Calculated properties

We ran r2SCAN on CoPt2 [I4/mmm] and found that its field gradient Vzz (Pt) is 7.24 ×10²¹ V/m² and its field gradient's asymmetry (Pt) is 0.00.
We ran HSE06 with spin–orbit coupling on holes in CuAs3O8 [C2/m] (remark: The holes are so heavy that they may hop rather than move in bands, which the calculation assumes) and found that its Seebeck coefficient at 900 K (doping 1e+18 per cm³) is -439 μV/K, its Seebeck coefficient at 900 K (doping 1e+19 per cm³) is 386 μV/K, its Seebeck coefficient at 900 K (doping 1e+20 per cm³) is 418 μV/K and its Seebeck coefficient at 900 K (doping 1e+21 per cm³) is 218 μV/K.
When CuLaSrTe2S [Cmcm] is calculated with HSE06 with spin–orbit coupling, the undoped Seebeck coefficient (b, 600 K) is 6 μV/K.
When K6OCl3 [R-3c] is calculated with r²SCAN+rVV10, the net magnetic moment is 0.00 μB per atom.
When MgBa2As2 [Cmc21] is calculated with HSE06 with spin–orbit coupling, the undoped Seebeck coefficient with scattering by density of states (600 K) is -686 μV/K.
When a bilayer with Bi2Te3 on top of Sb2Te3 is calculated with HSE06 with a spin-orbit shift (remark: unreliable, as it has next to no gap), the calculated lower sheet's gap is 0.718 eV and the calculated upper sheet's gap is 0.439 eV.
We ran r²SCAN shifted to the HSE06 gap on VSrN2 [P21/c] and found that its direct absorption at 589 nm is 25 per μm.
We ran r²SCAN+rVV10 on La7P5S [Cmcm] and found that its calculated band gap is 0.00 eV.